{"compound": "B4 zinc oxide", "system": "In-vacancy pair (InZn–VZn), charge 0, spin 1/2, about C1 symmetry, nucleus: In with 4 O at 1.98 to 2.16 Å, part of the defect, 4.56 Å from the atom with the most spin", "method": "r2SCAN on HSE06 geometries", "remark": "the isotropic part lacks core polarization", "¹¹⁵In isotropic hyperfine constant [MHz]": -6.31, "anisotropic ¹¹⁵In hyperfine interaction constant b (A∥ = a + 2b) [MHz]": 0.02}
{"compound": "a free-standing (111) film of 8 cation layers cut from monoclinic (P21/c) Hf0.5Zr0.5O2", "system": "Hf and Zr in alternate planes, in-plane lattice relaxed, with areas as cut, bare", "method": "one-shot HSE06 on r2SCAN+rVV10 orbitals and geometries", "remark": "not checked against measurements; the k-mesh can miss a band edge", "ionisation energy I measured to the upper of the slab's two vacuum levels [eV]": 7.95, "E_vac − E_VBM at the surface with the lower E_vac [eV]": 7.92, "electron affinity χ on the side with the higher vacuum level [eV]": 2.58, "electron affinity relative to the lower of the film's two vacuum levels [eV]": 2.54, "calculated bandgap energy (counting any surface states) [eV]": 5.37}
{"compound": "α-quartz SiO2", "space_group": "P3221", "system": "C on Si's site next to Ge on Si's site, charge -1, spin 1/2, about C1 symmetry, nucleus: O with 1 C at 1.32 Å and 1 Ge at 2.00 Å, 2.0 Å from the atom with the most spin", "method": "r2SCAN on HSE06 geometries", "remark": "this charge is never the stable one; in a test radical the isotropic part was over 25% off the all-electron value", "a_iso(¹⁷O) [MHz]": -145, "¹⁷O dipolar hyperfine coupling T (A∥ = a_iso + 2T) [MHz]": -33.3}
{"compound": "SiC (4H polytype, (0001) surface, one OH bound to each top Si)", "system": "reaction O-H* + MoOCl4 → O-MoCl4(OH)*, 0.98 nm² of surface per supercell", "method": "r2SCAN+rVV10", "remark": "this method missed its lab check on barriers; a lower path may exist; on the hexagonally stacked one of this polytype's two terraces", "saddle-point energy relative to the isolated reactants [eV]": 0.77}